zinc-blende GaAs in F-43m, vacancy of Ga, in its lowest form at each charge by HSE -> relaxation volume ΔV_rel of the -3 charge state, Fermi energy at the valence band edge -13.5 Å^3, relaxation volume of the defect with charge -3, electron chemical potential at the CBM -69.8 Å^3, dE_f/dε_∥ ((001) biaxial strain, tension positive, charge state -3, EF = E_VBM) 70 meV/%, first derivative of the defect formation energy with respect to tensile strain, [110] uniaxial stress, q = -3, Fermi level pinned at the top of the valence band 34 meV/%
beta-Si3N4 in P63/m, interstitial Ta, in its lowest form at each charge by DD-r²SCAN (remark: not checked against measurements) -> relaxation volume ΔV_rel of the 0 charge state 3.9 Å^3
sapphire (alumina), mercury on the aluminum site (HgAl), charge-state-specific ground-state geometry by r²SCAN (remark: not checked against measurements) -> relaxation volume ΔV_rel of the 0 charge state 13.1 Å^3
cubic boron arsenide, hydrogen interstitial defect neighboring carbon on the arsenic site (Hᵢ–C_As), charge-state-specific ground-state geometry by DD-r²SCAN (remark: not checked against measurements) -> relaxation volume ΔV_rel of the 0 charge state -8.5 Å^3, slope of the defect formation energy versus biaxial strain in the (001) plane (tensile positive) for charge state 0 118 meV/%, minimum ∂E_form/∂ε over orientations, uniaxial tension along [110] with lateral relaxation, charge state 0 13 meV/%, maximum ∂E_form/∂ε over orientations, uniaxial tension along [110] with lateral relaxation, charge state 0 103 meV/%
wurtzite AlN in P63mc, Ag on Al's site, in its lowest form at each charge by DD-r²SCAN (remark: not checked against measurements) -> relaxation volume ΔV_rel of the 0 charge state 8.8 Å^3, slope of the defect formation energy versus biaxial strain in the (001) plane (tensile positive) for charge state 0 -198 meV/%, minimum ∂E_form/∂ε over orientations, uniaxial tension along [100] with lateral relaxation, charge state 0 -88 meV/%, maximum ∂E_form/∂ε over orientations, uniaxial tension along [100] with lateral relaxation, charge state 0 -36 meV/%
aluminum arsenide, arsenic antisite on the aluminum site (AsAl), charge-state-specific ground-state geometry by DD-r²SCAN (remark: not checked against measurements) -> relaxation volume ΔV_rel of the +2 charge state, Fermi energy at the valence band edge 2.2 Å^3, relaxation volume of the defect with charge +2, electron chemical potential at the CBM -3.6 Å^3, dE_f/dε_∥ ((001) biaxial strain, tension positive, charge state +2, EF = E_VBM) -11 meV/%, first derivative of the defect formation energy with respect to tensile strain, [110] uniaxial stress, q = +2, Fermi level pinned at the top of the valence band -6 meV/%
Mo₃Al₈ in C2/m, Mo on Al's site paired with interstitial Al, lowest-energy configuration found, unit cell with β = 101° by r²SCAN -> point-defect relaxation volume from a 99-site supercell calculation 25.1 Å^3
cassiterite (tin dioxide), oxygen vacancy neighboring an oxygen vacancy (VO–VO), charge-state-specific ground-state geometry by HSE (remark: not checked against measurements) -> relaxation volume ΔV_rel of the +2 charge state, Fermi energy at the valence band edge 2.4 Å^3, relaxation volume of the defect with charge +2, electron chemical potential at the CBM 20.0 Å^3, dE_f/dε_∥ ((001) biaxial strain, tension positive, charge state +2, EF = E_VBM) -145 meV/%, first derivative of the defect formation energy with respect to tensile strain, [100] uniaxial stress, q = +2, Fermi level pinned at the top of the valence band -30 meV/%
fluorite calcium fluoride, fluorine vacancy (VF), charge-state-specific ground-state geometry by r²SCAN (remark: not checked against measurements) -> relaxation volume ΔV_rel of the +1 charge state, Fermi energy at the valence band edge 0.6 Å^3, relaxation volume of the defect with charge +1, electron chemical potential at the CBM 11.3 Å^3, dE_f/dε_∥ ((001) biaxial strain, tension positive, charge state +1, EF = E_VBM) -5 meV/%, first derivative of the defect formation energy with respect to tensile strain, [110] uniaxial stress, q = +1, Fermi level pinned at the top of the valence band -1 meV/%
IGZO in P2/m, nitrogen on the oxygen site neighboring aluminum on the zinc site (NO–AlZn), cation-ordered cell, minimum-energy defect configuration for every charge state by DD-r²SCAN (remark: not checked against measurements) -> relaxation volume ΔV_rel of the +1 charge state, Fermi energy at the valence band edge -0.3 Å^3, relaxation volume of the defect with charge +1, electron chemical potential at the CBM 3.3 Å^3
tetragonal molybdenum disilicide, manganese on the molybdenum site (MnMo) by RPBE (remark: not checked against measurements) -> relaxation volume ΔV_rel -4.9 Å^3, on-site magnetic moment of the solute 0.0 μB, difference in total spin moment between the defective and perfect supercells, M(defect) − M(perfect) 0.0 μB, dE_f/dε for biaxial strain in the (001) plane, tension positive 71 meV/%, strain derivative of the defect formation energy under uniaxial tension along [100] 27 meV/%
silicon, fluorine interstitial defect neighboring a carbon substitutional (Fᵢ–C_Si), charge-state-specific ground-state geometry by r²SCAN -> relaxation volume ΔV_rel of the +1 charge state, Fermi energy at the valence band edge -12.0 Å^3, relaxation volume of the defect with charge +1, electron chemical potential at the CBM -14.8 Å^3, (dE_f/dε_∥)_min over orientations, (001) biaxial strain, tension positive, q = +1, EF = E_VBM 73 meV/%, largest (most positive) strain derivative of the formation energy among defect orientations, (001) biaxial tension, charge state +1, Fermi level at the valence band maximum 101 meV/%, minimum ∂E_form/∂ε over orientations, uniaxial tension along [110] with lateral relaxation, charge state +1, Fermi level at Ev -10 meV/%, maximum strain derivative of the defect formation energy over orientations, uniaxial tension along [110], charge state +1, Fermi level at the VBM 89 meV/%
hafnon (hafnium silicate), hydrogen interstitial defect neighboring an oxygen vacancy (Hᵢ–V_O), charge-state-specific ground-state geometry by DD-r²SCAN (remark: not checked against measurements) -> relaxation volume ΔV_rel of the -3 charge state, Fermi energy at the valence band edge 4.8 Å^3, relaxation volume of the defect with charge -3, electron chemical potential at the CBM -6.8 Å^3, dE_f/dε_∥ ((001) biaxial strain, tension positive, charge state -3, EF = E_VBM) -19 meV/%, minimum ∂E_form/∂ε over orientations, uniaxial tension along [100] with lateral relaxation, charge state -3, Fermi level at Ev -45 meV/%, maximum strain derivative of the defect formation energy over orientations, uniaxial tension along [100], charge state -3, Fermi level at the VBM 27 meV/%
Al₃Os₂ in I4/mmm, aluminum self-interstitial (Alᵢ), Al-Al split interstitial at an Al site, axis close to ⟨010⟩ by r²SCAN -> point-defect relaxation volume from a 125-site supercell calculation 23.9 Å^3
carbon in Fd3̄m, hydrogen interstitial defect neighboring a hydrogen interstitial defect (Hᵢ–Hᵢ), charge-state-specific ground-state geometry by DD-r²SCAN -> relaxation volume ΔV_rel of the 0 charge state 7.6 Å^3, slope of the defect formation energy versus biaxial strain in the (001) plane (tensile positive) for charge state 0 -397 meV/%, minimum ∂E_form/∂ε over orientations, uniaxial tension along [110] with lateral relaxation, charge state 0 -287 meV/%, maximum ∂E_form/∂ε over orientations, uniaxial tension along [110] with lateral relaxation, charge state 0 -106 meV/%
TiAl in P4/mmm, F trapped at a vacancy of Al, F next to 4 Ti by r²SCAN (remark: run without spin, though r2SCAN would give the crystal moments; rough, from a coarse k-mesh) -> relaxation volume ΔV_rel -0.4 Å^3